First-principles data

## amorphous indium gallium zinc oxide with an atomic ratio of In:Ga:Zn = 2:1:3, O atom (bonded to 2 In and 2 Zn at 2.00 to 2.16 Å), melt-quench model no. 7, without defects
r2SCAN with semicore states results
remark: such values missed their lab check; a learned potential made the glass
quadrupole coupling C_Q of ¹⁷O: 2.93 MHz